First-principles data

Compound; System; Method; Remark; Result
(101)-oriented α-cristobalite SiO2 with 4.9 single surface silanol groups per square nanometer; "etch step (*O)3Sn(OH) + HF(g) + H2O(g) → (*O)3SnF + H2O(g) + H2O(g) (HF replacing OH, with H2O as the proton's relay; Sn in place of the reacting Si atom), periodic slab with a lateral area of 1.63 nm²"; HSE06-D3(BJ)//r2SCAN+rVV10 with a ωB97M-V cluster correction; "r2SCAN+rVV10 missed its lab check on barriers; a barrierless path may exist; a higher saddle may lie on the way; the saddle covers only a later part of the step"; ΔE‡ measured from the separated reactants -1.30 eV
amorphous Si3N4, surface groups: 4.3 NH2/nm² + 4.3 NH/nm²; reaction MoOF4 → MoOF3* + F* (opening one of the surface's Si-N bonds), lateral cell area: 1.16 nm²; rev-vdW-DF2//r2SCAN+rVV10; "r2SCAN+rVV10 missed its lab check on barriers; its edge-sharing tetrahedra may be unusually reactive; one patch of a glass that a learned potential made; the slab has a lower form"; transition-state energy referenced to the reactants at infinite separation -0.67 eV
clean ruthenium (0001) surface; "reaction Ru(dmbd)(CO)3 → Ru(dmbd)(CO)2* + CO* (Ru(dmbd)(CO)3 = tricarbonyl(2,3-dimethylbutadiene)ruthenium) at a full inhibitor layer of bis(dimethylamino)dimethylsilane (bound by SiMe2(NMe2)2 → SiC6H17N2* + ½ H2; 1.9 per nm²), less one molecule per cell,, lateral cell area: 1.57 nm²"; optB88-vdW//r2SCAN+rVV10; not checked against measurements; "transition-state energy referenced to the reactants at infinite separation -2.89 eV; energy barrier with respect to the adsorbed state 0.18 eV; ΔE, separated reactants → adsorbed products -3.17 eV"
amorphous HfO2 with 6.7 OH per nm²; "reaction O-H* + HfCp(NMe2)3 → O-Hf(C5H5)(NMe2)2* + HNMe2 (HfCp(NMe2)3 = (cyclopentadienyl)tris(dimethylamido)hafnium) at a full inhibitor layer of trimethoxy(propyl)silane (bound by Si(nPr)(OMe)3 + H* → SiC5H13O2* + CH4O; 2.5 per nm²), 1.19 nm² cell"; HSE06-D3(BJ)//r2SCAN+rVV10; "not checked against measurements; from a constrained structure, not a true saddle; one patch of a glass that a learned potential made"; "transition-state energy referenced to the reactants at infinite separation 3.59 eV; energy barrier with respect to the adsorbed state 4.33 eV; change in transition-state energy due to the inhibitor (inhibited − uninhibited, most favorable site on each) 5.34 eV"